Relaxed structures from a DFT study of Ge on Sb's site at the Ga core of the 90° Shockley partial in GaSb (F-43m)

They can include metastable forms and reference structures, such as a clean host or a free molecule. Learned potentials proposed many of the starting structures, and made any amorphous part.

The defect in the dipole's cell (Ga288GeSb287, charge -1), relaxed in r2SCAN:
576
Lattice="21.2393 -21.3152 0.0118 23.7565 21.3152 -0.032 0 0 17.3492" pbc="T T T"
Sb 22.124 -18.212 0.012
Ga 24.603 -17.318 0.011
Sb 24.491 -14.659 0.007
Sb 16.976 -14.636 0.01
Ga 19.487 -13.749 0.012
Ga 26.956 -13.722 0.001
Sb 11.879 -11.085 0.021
Sb 19.445 -11.087 0.009
Sb 26.921 -11.08 -0.001
Ga 21.955 -10.207 0.006
Sb 29.428 -7.567 -0.006
Sb 21.984 -7.546 0.007
Ga 24.491 -6.657 0.002
Ga 31.918 -6.704 0.016
Ga 16.974 -6.644 0.001
Ga 9.294 -6.424 0.016
Sb 31.967 -4.052 0.015
Ge 9.214 -3.955 0.02
Sb 17.094 -3.984 -0.002
Sb 24.609 -3.995 0.002
Ga 4.165 -3.123 0.017
Ga 19.645 -3.111 0.001
Ga 27.12 -3.097 -0.006
Sb 20.006 -0.463 0.001
Ga 1.238 0.444 0.034
Sb 22.852 3.104 -0.003
Sb 38.352 3.066 0.005
Sb 15.513 3.224 -0.002
Ga 17.989 4.049 0
Ga 25.376 4.015 -0.004
Ga 40.85 4.02 -0.01
Sb 33.098 6.612 0.023
Sb 18.064 6.683 0.004
Sb 25.502 6.673 -0.002
Ga 35.629 7.536 -0.006
Ga 20.547 7.563 -0.003
Ga 28.024 7.562 0.002
Sb 20.574 10.209 0.001
Sb 28.071 10.225 -0.002
Ga 15.608 11.043 0.025
Ga 23.06 11.109 -0.008
Ga 30.588 11.13 0.012
Sb 23.025 13.764 -0.01
Sb 30.588 13.797 -0.006
Ga 18.055 14.573 -0.015
Ga 25.517 14.656 -0.012
Sb 25.416 17.313 -0.019
Ga 20.407 18.181 -0.016
Sb 3.775 -0.463 0.097
Ga 8.591 0.439 0.073
Ga 33.074 3.919 0.069
Sb 15.584 13.68 0.067
Ga 34.467 -3.261 0.187
Ga 14.936 0.664 0.339
Sb 34.986 -0.681 0.693
Ga 12.643 0.631 1.328
Sb 37.624 -0.655 1.919
Sb 13.196 -3.856 1.972
Sb 11.875 3.133 2.02
Sb 30.627 -11.104 2.144
Sb 10.617 -7.434 2.147
Ga 13.159 -6.537 2.096
Ga 8.063 -3.077 2.062
Ga 15.825 -3.056 2.141
Sb 31.103 -0.495 2.121
Ga 26.276 0.462 2.093
Ga 42.518 0.47 2.14
Ga 7.031 4.052 2.119
Ga 14.281 4.134 2.132
Ga 9.418 7.583 2.095
Ga 24.128 18.19 2.146
Sb 18.391 -18.193 2.178
Ga 20.883 -17.295 2.181
Sb 20.755 -14.642 2.176
Sb 28.189 -14.625 2.153
Ga 15.66 -13.789 2.179
Ga 23.249 -13.759 2.172
Sb 15.65 -11.102 2.17
Sb 23.203 -11.103 2.17
Ga 33.126 -10.291 2.159
Ga 18.176 -10.206 2.18
Ga 25.692 -10.205 2.171
Ga 10.62 -10.128 2.186
Sb 33.114 -7.664 2.165
Sb 25.716 -7.552 2.169
Sb 18.21 -7.533 2.186
Ga 20.738 -6.659 2.178
Ga 28.21 -6.675 2.161
Sb 5.503 -3.956 2.184
Sb 20.861 -3.995 2.183
Sb 28.303 -4.017 2.162
Ga 38.006 -3.27 2.168
Ga 30.797 -3.154 2.186
Ga 23.388 -3.094 2.167
Sb 16.405 -0.441 2.24
Sb 23.725 -0.444 2.151
Ga 5.103 0.436 2.242
Ga 18.894 0.44 2.201
Sb 4.6 3.085 2.166
Sb 19.144 3.097 2.171
Sb 26.635 3.109 2.152
Ga 36.936 3.866 2.167
Ga 21.639 3.999 2.168
Ga 29.205 3.974 2.16
Sb 29.296 6.649 2.161
Sb 36.885 6.575 2.155
Sb 14.349 6.746 2.167
Sb 21.762 6.655 2.166
Ga 31.841 7.519 2.204
Ga 16.842 7.554 2.174
Ga 24.259 7.565 2.166
Sb 16.853 10.187 2.188
Sb 24.306 10.223 2.165
Sb 31.871 10.212 2.175
Ga 19.328 11.085 2.17
Ga 26.811 11.124 2.163
Sb 19.291 13.731 2.169
Sb 26.794 13.784 2.16
Ga 21.765 14.634 2.16
Ga 29.302 14.697 2.152
Sb 21.656 17.287 2.151
Sb 23.778 20.849 2.158
Ga 35.588 -6.817 2.276
Sb 34.288 3.014 2.291
Sb 35.562 -4.185 2.375
Sb 7.685 -0.407 2.396
Ga 33.55 0.447 2.609
Sb 12.669 -0.4 3.866
Ga 12.07 -3.001 4.216
Sb 41.23 -0.465 4.245
Ga 29.871 0.451 4.242
Ga 38.657 0.453 4.202
Ga 10.671 4.092 4.216
Sb 10.654 6.723 4.248
Sb 22.132 -18.207 4.348
Ga 24.611 -17.313 4.346
Sb 16.972 -14.65 4.342
Sb 24.484 -14.662 4.341
Ga 19.485 -13.761 4.343
Ga 26.961 -13.77 4.336
Sb 11.878 -11.093 4.347
Sb 19.448 -11.1 4.341
Sb 26.907 -11.124 4.335
Ga 29.389 -10.256 4.319
Ga 14.393 -10.151 4.329
Ga 21.957 -10.217 4.339
Sb 21.989 -7.558 4.338
Sb 29.381 -7.623 4.329
Sb 14.408 -7.461 4.298
Ga 31.881 -6.851 4.333
Ga 24.491 -6.658 4.336
Ga 9.403 -6.484 4.345
Sb 31.882 -4.233 4.33
Sb 24.608 -4.001 4.331
Sb 9.403 -3.78 4.317
Ga 4.139 -3.124 4.332
Ga 19.613 -3.088 4.348
Ga 27.112 -3.107 4.327
Sb 3.764 -0.464 4.346
Sb 27.383 -0.452 4.303
Ga 1.258 0.454 4.325
Sb 15.433 3.092 4.276
Sb 22.866 3.104 4.333
Sb 38.321 3.098 4.319
Sb 8.205 3.21 4.317
Ga 17.918 3.978 4.333
Ga 25.391 4.009 4.323
Ga 40.847 4.005 4.307
Sb 18.034 6.633 4.34
Sb 25.516 6.674 4.327
Ga 20.521 7.53 4.333
Ga 35.629 7.521 4.333
Ga 13.125 7.591 4.334
Ga 28.039 7.57 4.325
Sb 13.117 10.215 4.34
Sb 20.561 10.183 4.333
Sb 28.092 10.242 4.326
Ga 23.046 11.094 4.333
Ga 30.615 11.159 4.334
Sb 23.014 13.75 4.33
Sb 30.628 13.845 4.318
Ga 18.054 14.594 4.347
Ga 25.505 14.643 4.323
Sb 25.401 17.298 4.314
Ga 20.413 18.198 4.314
Ga 16.954 -6.607 4.353
Sb 39.219 -4.073 4.362
Sb 17.039 -3.935 4.358
Sb 19.985 -0.441 4.422
Ga 15.147 0.419 4.388
Ga 22.534 0.453 4.359
Sb 30.434 3.068 4.356
Sb 33.092 6.601 4.405
Ga 15.618 11.027 4.366
Sb 15.603 13.655 4.407
Ga 34.292 -3.288 4.541
Ga 33.057 3.905 4.466
Ga 8.784 0.636 4.666
Sb 33.803 -0.693 5.065
Ga 11.066 0.634 5.681
Sb 31.152 -0.668 6.261
Sb 37.668 -0.503 6.434
Ga 42.498 0.454 6.419
Sb 11.815 3.126 6.367
Ga 9.428 7.565 6.437
Sb 18.364 -18.206 6.512
Ga 20.863 -17.311 6.515
Sb 20.742 -14.654 6.516
Sb 28.189 -14.623 6.518
Ga 23.24 -13.772 6.513
Ga 15.707 -13.739 6.51
Sb 15.675 -11.07 6.493
Sb 23.191 -11.115 6.512
Sb 30.631 -11.111 6.485
Ga 33.117 -10.257 6.52
Ga 10.626 -10.159 6.521
Ga 18.197 -10.196 6.507
Ga 25.681 -10.223 6.502
Sb 25.697 -7.572 6.506
Sb 33.109 -7.63 6.529
Sb 10.633 -7.466 6.518
Sb 18.231 -7.534 6.502
Ga 20.754 -6.658 6.506
Ga 28.19 -6.712 6.501
Ga 13.17 -6.554 6.492
Sb 28.253 -4.068 6.503
Sb 5.439 -4.003 6.504
Sb 20.877 -4 6.5
Sb 13.216 -3.864 6.479
Ga 30.742 -3.27 6.478
Ga 37.964 -3.169 6.51
Ga 7.94 -3.058 6.486
Ga 23.403 -3.101 6.502
Sb 23.75 -0.452 6.515
Ga 26.257 0.48 6.493
Sb 4.597 3.106 6.508
Sb 19.122 3.088 6.506
Sb 26.616 3.123 6.503
Ga 14.298 3.994 6.46
Ga 21.631 3.986 6.498
Ga 29.166 4.011 6.496
Ga 37.042 3.995 6.526
Ga 7.046 4.054 6.515
Sb 14.328 6.645 6.482
Sb 21.756 6.647 6.501
Sb 29.281 6.674 6.505
Sb 36.951 6.663 6.5
Ga 16.813 7.519 6.509
Ga 24.258 7.548 6.496
Ga 31.818 7.553 6.54
Sb 16.842 10.162 6.532
Sb 24.302 10.208 6.498
Sb 31.861 10.233 6.513
Ga 19.324 11.056 6.502
Ga 26.808 11.1 6.495
Sb 19.3 13.702 6.5
Sb 26.78 13.761 6.491
Ga 21.764 14.642 6.496
Ga 29.29 14.654 6.484
Sb 21.663 17.301 6.487
Ga 24.139 18.203 6.482
Sb 23.806 20.866 6.461
Ga 35.595 -6.805 6.58
Sb 35.568 -4.173 6.648
Ga 15.807 -3.012 6.555
Sb 7.34 -0.443 6.607
Ga 4.86 0.442 6.554
Ga 18.668 0.446 6.582
Sb 34.522 3.066 6.635
Sb 16.067 -0.352 6.737
Ga 35.24 0.493 6.944
Sb 11.071 -0.42 8.197
Ga 30.135 0.453 8.544
Sb 14.446 -7.515 8.639
Ga 11.713 -3.013 8.552
Sb 27.549 -0.455 8.595
Sb 41.389 -0.467 8.626
Ga 38.906 0.438 8.554
Sb 30.472 3.096 8.636
Ga 10.685 4.074 8.556
Sb 10.647 6.704 8.606
Ga 13.13 7.548 8.647
Sb 22.123 -18.211 8.687
Ga 24.6 -17.315 8.685
Sb 24.49 -14.657 8.681
Sb 16.975 -14.636 8.685
Ga 19.487 -13.75 8.687
Ga 26.958 -13.727 8.675
Sb 11.882 -11.091 8.695
Sb 19.445 -11.087 8.684
Sb 26.921 -11.083 8.673
Ga 14.407 -10.191 8.668
Ga 21.955 -10.208 8.68
Ga 29.413 -10.215 8.653
Sb 29.427 -7.568 8.669
Sb 21.985 -7.547 8.682
Ga 24.492 -6.656 8.677
Ga 31.918 -6.705 8.691
Ga 9.31 -6.618 8.691
Ga 16.984 -6.647 8.675
Sb 31.966 -4.053 8.69
Sb 39.212 -4.102 8.654
Sb 9.213 -3.956 8.693
Sb 17.104 -3.986 8.671
Sb 24.609 -3.995 8.677
Ga 4.16 -3.108 8.691
Ga 19.654 -3.11 8.676
Ga 27.119 -3.097 8.669
Sb 20.007 -0.462 8.676
Ga 1.235 0.445 8.709
Ga 22.519 0.456 8.658
Sb 8.267 3.097 8.657
Sb 22.852 3.103 8.672
Sb 38.352 3.066 8.68
Sb 15.513 3.227 8.673
Ga 33.073 3.916 8.743
Ga 25.375 4.013 8.671
Ga 40.85 4.019 8.664
Ga 17.99 4.05 8.675
Sb 33.098 6.61 8.697
Sb 18.065 6.684 8.679
Sb 25.499 6.67 8.672
Ga 35.63 7.53 8.669
Ga 20.548 7.563 8.671
Ga 28.021 7.554 8.676
Sb 13.124 10.176 8.656
Sb 20.575 10.21 8.676
Sb 28.065 10.216 8.673
Ga 15.607 11.042 8.699
Ga 23.061 11.109 8.667
Ga 30.584 11.104 8.687
Sb 15.583 13.679 8.741
Sb 23.026 13.765 8.665
Sb 30.558 13.772 8.67
Ga 18.054 14.572 8.659
Ga 25.521 14.656 8.662
Sb 25.417 17.313 8.655
Ga 20.409 18.181 8.658
Sb 3.776 -0.453 8.772
Ga 8.598 0.417 8.751
Ga 34.466 -3.261 8.862
Ga 14.942 0.667 9.016
Sb 34.986 -0.681 9.368
Ga 12.653 0.648 10.018
Sb 37.624 -0.655 10.594
Sb 13.227 -3.861 10.682
Sb 11.875 3.143 10.697
Sb 28.191 -14.631 10.827
Ga 23.249 -13.76 10.848
Sb 15.651 -11.103 10.848
Sb 23.203 -11.103 10.845
Sb 30.627 -11.106 10.818
Ga 33.126 -10.293 10.833
Ga 25.692 -10.206 10.844
Sb 33.114 -7.665 10.839
Sb 25.715 -7.553 10.844
Ga 28.209 -6.675 10.836
Ga 13.175 -6.548 10.769
Sb 28.303 -4.018 10.837
Ga 38.006 -3.27 10.842
Ga 15.853 -3.052 10.819
Ga 23.389 -3.094 10.843
Sb 31.103 -0.496 10.796
Sb 23.726 -0.444 10.826
Ga 26.276 0.462 10.768
Ga 42.518 0.47 10.815
Sb 4.596 3.093 10.843
Sb 19.144 3.098 10.846
Sb 26.635 3.108 10.827
Ga 36.936 3.866 10.843
Ga 7.034 4.043 10.798
Ga 21.64 4 10.844
Ga 29.205 3.973 10.835
Ga 14.284 4.138 10.808
Sb 29.296 6.647 10.837
Sb 36.885 6.576 10.833
Sb 14.35 6.749 10.842
Sb 21.762 6.655 10.841
Ga 9.418 7.58 10.771
Ga 16.844 7.555 10.849
Ga 24.259 7.564 10.841
Sb 24.305 10.223 10.84
Ga 19.329 11.085 10.845
Ga 26.811 11.12 10.84
Sb 19.291 13.732 10.843
Sb 26.792 13.782 10.837
Ga 21.766 14.635 10.835
Ga 29.304 14.683 10.848
Sb 21.66 17.288 10.825
Ga 24.132 18.191 10.825
Sb 23.779 20.85 10.834
Sb 18.391 -18.193 10.853
Ga 20.883 -17.295 10.857
Sb 20.755 -14.643 10.851
Ga 15.66 -13.791 10.855
Ga 10.626 -10.153 10.869
Ga 18.176 -10.207 10.856
Sb 10.635 -7.459 10.858
Sb 18.211 -7.534 10.863
Ga 20.739 -6.659 10.853
Sb 5.464 -3.968 10.873
Sb 20.862 -3.995 10.861
Ga 30.797 -3.155 10.861
Ga 7.978 -3.031 10.924
Sb 16.408 -0.436 10.919
Ga 5.089 0.447 10.926
Ga 18.899 0.442 10.877
Ga 31.841 7.514 10.88
Sb 16.854 10.189 10.863
Sb 31.87 10.207 10.855
Ga 35.588 -6.818 10.95
Sb 35.562 -4.186 11.049
Sb 34.288 3.013 10.966
Sb 7.679 -0.366 11.092
Ga 33.55 0.447 11.284
Sb 12.66 -0.397 12.548
Ga 12.067 -2.998 12.911
Sb 41.23 -0.465 12.92
Ga 29.871 0.451 12.917
Ga 38.657 0.453 12.876
Ga 10.67 4.09 12.899
Sb 10.654 6.722 12.924
Sb 22.132 -18.207 13.024
Ga 24.61 -17.312 13.028
Sb 16.972 -14.65 13.018
Sb 24.484 -14.662 13.017
Ga 19.485 -13.762 13.018
Ga 26.961 -13.77 13.008
Sb 11.878 -11.092 13.037
Sb 19.448 -11.1 13.017
Sb 26.907 -11.124 13.008
Ga 29.389 -10.257 12.993
Ga 14.392 -10.15 13.006
Ga 21.957 -10.217 13.014
Sb 21.989 -7.558 13.014
Sb 29.382 -7.623 13.004
Sb 14.407 -7.459 12.983
Ga 31.881 -6.851 13.007
Ga 24.491 -6.658 13.01
Ga 16.953 -6.606 13.029
Ga 9.403 -6.483 13.043
Sb 31.882 -4.233 13.004
Sb 39.219 -4.073 13.036
Sb 24.608 -4.001 13.007
Sb 17.035 -3.935 13.046
Ga 4.138 -3.123 13.042
Ga 19.61 -3.088 13.026
Ga 27.112 -3.107 13.002
Sb 3.765 -0.463 13.03
Sb 27.383 -0.452 12.978
Ga 1.258 0.454 13.004
Ga 22.535 0.453 13.034
Sb 15.432 3.091 12.952
Sb 22.866 3.104 13.008
Sb 30.434 3.068 13.032
Sb 38.321 3.098 12.995
Sb 8.203 3.21 13.002
Ga 17.917 3.978 13.009
Ga 25.391 4.009 12.998
Ga 40.847 4.005 12.982
Sb 18.034 6.633 13.015
Sb 25.515 6.673 13.002
Ga 20.521 7.53 13.008
Ga 35.629 7.522 13.013
Ga 13.125 7.591 13.01
Ga 28.039 7.569 13.001
Sb 13.117 10.215 13.014
Sb 20.56 10.183 13.008
Sb 28.092 10.242 13.003
Ga 15.618 11.027 13.04
Ga 23.046 11.093 13.009
Ga 30.615 11.159 13.014
Sb 23.013 13.749 13.004
Sb 30.628 13.845 13.012
Ga 18.054 14.594 13.021
Ga 25.505 14.643 13.003
Sb 25.4 17.298 12.997
Ga 20.413 18.198 12.988
Sb 9.405 -3.779 13.073
Sb 19.986 -0.442 13.098
Ga 15.142 0.418 13.066
Ga 33.057 3.905 13.141
Sb 33.092 6.601 13.082
Sb 15.603 13.655 13.081
Ga 34.292 -3.288 13.215
Ga 8.785 0.639 13.38
Sb 33.803 -0.693 13.74
Ga 11.069 0.629 14.383
Sb 31.152 -0.668 14.936
Sb 11.817 3.125 15.047
Sb 37.668 -0.503 15.109
Ga 42.498 0.454 15.094
Ga 14.298 3.994 15.137
Ga 9.429 7.567 15.113
Sb 23.805 20.865 15.138
Sb 18.364 -18.206 15.188
Ga 20.863 -17.311 15.192
Sb 20.742 -14.654 15.191
Sb 28.188 -14.615 15.193
Ga 23.24 -13.772 15.189
Ga 15.707 -13.737 15.185
Sb 15.674 -11.067 15.17
Sb 23.191 -11.114 15.187
Sb 30.632 -11.11 15.159
Ga 33.117 -10.256 15.195
Ga 18.196 -10.194 15.182
Ga 25.681 -10.222 15.176
Ga 10.62 -10.133 15.206
Sb 25.697 -7.572 15.181
Sb 33.109 -7.629 15.204
Sb 18.228 -7.532 15.179
Sb 10.617 -7.439 15.229
Ga 20.752 -6.658 15.181
Ga 28.19 -6.712 15.175
Ga 13.154 -6.538 15.167
Sb 28.254 -4.068 15.178
Sb 5.475 -3.991 15.192
Sb 20.875 -4 15.177
Sb 13.179 -3.851 15.191
Ga 30.743 -3.27 15.153
Ga 37.965 -3.169 15.184
Ga 23.401 -3.101 15.177
Ga 15.778 -3.015 15.238
Sb 23.751 -0.452 15.19
Ga 4.876 0.436 15.237
Ga 26.257 0.48 15.168
Sb 4.601 3.101 15.185
Sb 19.121 3.086 15.182
Sb 26.616 3.124 15.178
Ga 21.631 3.986 15.173
Ga 29.166 4.013 15.171
Ga 37.042 3.995 15.201
Ga 7.042 4.066 15.193
Sb 14.328 6.646 15.157
Sb 21.755 6.647 15.176
Sb 29.281 6.676 15.18
Sb 36.952 6.663 15.177
Ga 16.813 7.519 15.184
Ga 24.258 7.548 15.171
Ga 31.818 7.558 15.217
Sb 16.842 10.162 15.206
Sb 24.302 10.208 15.173
Sb 31.862 10.238 15.192
Ga 19.324 11.056 15.177
Ga 26.807 11.103 15.173
Sb 19.299 13.702 15.174
Sb 26.781 13.763 15.167
Ga 21.764 14.641 15.171
Ga 29.285 14.667 15.179
Sb 21.66 17.3 15.162
Ga 24.134 18.202 15.163
Ga 35.596 -6.805 15.254
Sb 35.569 -4.173 15.322
Ga 8.018 -3.108 15.349
Sb 7.343 -0.48 15.299
Ga 18.666 0.445 15.257
Sb 34.522 3.066 15.311
Sb 16.065 -0.355 15.413
Ga 35.24 0.493 15.619
Sb 11.045 -0.446 16.88
Ga 11.531 -3.086 17.229
Ga 38.906 0.438 17.229
Ga 30.135 0.454 17.218
Ga 10.687 4.079 17.233
Ga 14.404 -10.181 17.342
Ga 29.413 -10.213 17.328
Sb 14.436 -7.507 17.314
Sb 39.21 -4.102 17.329
Sb 27.55 -0.455 17.27
Sb 41.388 -0.467 17.301
Ga 22.518 0.456 17.333
Sb 8.267 3.113 17.331
Sb 30.472 3.097 17.31
Sb 10.649 6.707 17.281
Ga 13.132 7.55 17.322
Sb 13.125 10.178 17.331
